Calculated properties

a Ge dangling bond (backed by two Si and one Ge) near the interface of SiO2 on relaxed Si0.75Ge0.25(001) (0.9 Å into the Si0.75Ge0.25 from interface 1, Fermi level at the VBM of Si0.75Ge0.25, against H2 molecules) was studied in r²SCAN (remark: one site in one model; a lower electronic state wasn't relaxed; not checked against measurements), where its defect formation energy from the H-passivated site, charge state +1 equals 1.33 eV. a Si dangling bond (backed by two Si and one O) near the interface of SiO2 on Si(001) under 1.5% biaxial tension (d = 0.8 Å into Si from interface 2, ε_F at E_V of Si, vs. H2 molecules) was studied in HSE06 (remark: one site in one model; not checked against measurements), where its defect formation energy from the H-passivated site, charge state +1 equals 0.65 eV, its defect formation energy from the H-passivated site, charge state 0 equals 1.10 eV and its defect formation energy from the H-passivated site, charge state -1 equals 2.32 eV. Within HISS, a Si₂Ge-back-bonded Ge dangling bond near the interface of SiO2 with strain-free Si0.25Ge0.75(001) (1.4 Å into the Si0.25Ge0.75 from interface 1, Fermi level at the VBM of Si0.25Ge0.75, against H2 molecules) (remark: one site in one model; not checked against measurements) is found to have a defect formation energy from the H-passivated site, charge state +1 of 0.84 eV, a defect formation energy from the H-passivated site, charge state 0 of 0.89 eV and a defect formation energy from the H-passivated site, charge state -1 of 1.67 eV. Within HSE06, an undercoordinated C atom with three Si neighbours near the interface of 4H-SiC/SiO2 on the polar faces of the 4H-SiC (0.9 Å into the 4H-SiC from interface 2, the C face, (000-1), of 4H-SiC against SiO2, Fermi level at the VBM of 4H-SiC, against H2 molecules) (remark: one site in one model; not checked against measurements) is found to have a defect formation energy from the H-passivated site, charge state +1 of 2.30 eV, a defect formation energy from the H-passivated site, charge state 0 of 2.16 eV and a defect formation energy from the H-passivated site, charge state -1 of 4.03 eV. a Si dangling bond back-bonded to three Si atoms near the HfSiO4/Si(001) interface (0.6 Å into the Si from interface 2, the lower (001) face of Si against HfSiO4, Fermi level at the VBM of Si, against H2 molecules) was studied in HISS (remark: one site in one model; not checked against measurements), where its defect formation energy from the H-passivated site, charge state +1 equals 1.05 eV, its defect formation energy from the H-passivated site, charge state 0 equals 1.25 eV and its defect formation energy from the H-passivated site, charge state -1 equals 2.46 eV. a Si dangling bond (backed by three N) near the interface of SiO2 on Si3N4 (model 2) (5.4 Å into the amorphous Si3N4 from interface 1, Fermi level at the VBM of amorphous Si3N4, against H2 molecules) was studied in r²SCAN (remark: one site in one model; not checked against measurements), where its defect formation energy from the H-passivated site, charge state +1 equals 0.29 eV and its defect formation energy from the H-passivated site, charge state 0 equals 1.32 eV. Within HSE06, a Ge dangling bond back-bonded to three Ge atoms near the GeO2/Ge(001) interface (d = 1.4 Å into Ge from interface 2, ε_F at E_V of Ge, vs. H2 molecules) (remark: one site in one model; not checked against measurements) is found to have a defect formation energy from the H-passivated site, charge state +1 of 0.85 eV, a defect formation energy from the H-passivated site, charge state 0 of 0.55 eV and a defect formation energy from the H-passivated site, charge state -1 of 0.67 eV.